{"formula": "Rh", "sg": "Fm-3m", "case": "B step (close-packed, with a triangular microfacet) on the (111) surface, unreconstructed, one layer high", "xc": "GGA-PBEsol", "remark": "the same calculation in r2SCAN+rVV10 missed its lab check", "isolated-step energy per unit length (extrapolated from terrace widths of 5.4 to 14.6 Å) [meV/Å]": 193.1}
{"formula": "Ru", "sg": "P63/mmc", "case": "A-B-A-B sequence of close-packed steps on the (0001)-oriented surface, unreconstructed, one layer high", "xc": "LDA on rescaled PBEsol geometries", "remark": "the same calculation in r2SCAN+rVV10 missed its lab check; not converged with the slab's thickness or the k-mesh", "isolated-step energy per unit length (extrapolated from terrace widths of 4.7 to 14.0 Å) [meV/Å]": 238.9}
{"formula": "Al", "sg": "Fm-3m", "case": "densely packed step exposing a triangular microfacet (step B) on the (111) facet, unreconstructed, one layer high", "xc": "LDA on rescaled PBEsol geometries", "remark": "the same calculation in r2SCAN+rVV10 missed its lab check", "isolated-step energy per unit length (extrapolated from terrace widths of 5.7 to 15.6 Å) [meV/Å]": 93.1}
{"formula": "NiAl", "sg": "Pm-3m", "case": "[001] step on the (110) surface, unreconstructed, one layer high", "xc": "LDA on rescaled PBEsol geometries", "remark": "the same calculation in r2SCAN+rVV10 missed its lab check", "isolated-step energy per unit length (extrapolated from terrace widths of 6.1 to 14.2 Å) [meV/Å]": 89.9}
{"formula": "Cu", "sg": "Fm-3m", "case": "[001] step on the (110) surface, unreconstructed, one layer high", "xc": "RPBE on rescaled PBEsol geometries", "remark": "the same calculation in r2SCAN+rVV10 missed its lab check", "isolated-step energy per unit length (extrapolated from terrace widths of 3.8 to 13.9 Å) [meV/Å]": 31.5}
{"formula": "W", "sg": "Im-3m", "case": "[1-11] step on the (110) surface, unreconstructed, one layer high", "xc": "GGA-PBEsol", "remark": "the same calculation in r2SCAN+rVV10 missed its lab check", "isolated-step energy per unit length (extrapolated from terrace widths of 6.4 to 14.2 Å) [meV/Å]": 203.3}